compound & space group & system & functional & remark & result \\
\hline
BeOsSn & I4mm & - & hybrid DFT (HSE06) & - & theoretical direct band gap 1.593 eV \\
N$_{2}$TiZn & I-42d & - & PET-MAD-S 1.6 (machine-learned potential) & - & formation energy per atom -1.09 eV per atom \\
ScSO & Cmce & - & MGGAC & - & theoretical direct band gap 1.686 eV \\
MgIn2SeS3 & P1 & - & HLE17 & - & conduction-band effective mass 0.34 m₀ \\
AgNi$_{5}$ & P4/mmm & constrained to the Pd$_{5}$Ag lattice & PET-OMat-S (machine-learned potential) & doubtful: a control may not isolate what it is meant to, or may not be quite as described & lowest optical-branch frequency at the BZ center (negative for an imaginary mode) -64.66 1/cm \\
S$_{2}$SeTe$_{2}$Zn$_{5}$ & R3m & - & DFT-PBEsol & without LO-TO splitting & ω$_{max}$(Γ) 324 1/cm \\
BIn$_{2}$NZr$_{4}$ & P-3m1 & - & DFT (r2SCAN) & - & electrical resistivity at 300 K 33.3 μΩ·cm \\
GeMgSb$_{2}$ & I-42d & - & PET-OMAD-S (machine-learned potential) & - & mean atomic volume 31.1 Å3/atom \\
Cu$_{5}$In & P-62m & - & DFT (LDA) & - & theoretical E$_{gap}$ 0.00 eV \\
Zn2Si2PAs3 & C2 & +3% biaxial strain in the (001) plane & PET-OMat-S (machine-learned potential) & - & strain energy 16.16 meV per atom; mean biaxial stress (tension positive) 3.846 GPa \\
LuGa4N5 & I4/m & - & DFT (r2SCAN) & - & volumetric mass density 8.422 g/cc; average nearest-neighbor distance 2.037 Å; a 6.764 Å; unit-cell edge length c 4.515 Å; mean bond length between the Lu site and its 6 nearest neighbours 2.265 Å \\
As$_{2}$BaNbRh & I-4m2 & - & AM05 & - & formation energy per atom -0.79 eV per atom \\
Se2PtS6 & C2/m & - & HSE06+D3(BJ) & - & max. Γ phonon freq. (computed cell) 364.5 1/cm \\
TiP2O6F2 & P-3m1 & - & TASK & doubtful & conduction-band effective mass 1.62 m₀ \\
AlPt$_{4}$Ta & F-43m & - & HISS & - & density of states within about 0.2 eV of the Fermi energy 0.324 states/eV per atom \\
Al$_{3}$As$_{4}$In$_{2}$P & I-4m2 & - & PET-MAD-S 1.6 (machine-learned potential) & - & mean atomic volume 24.5 Å3/atom \\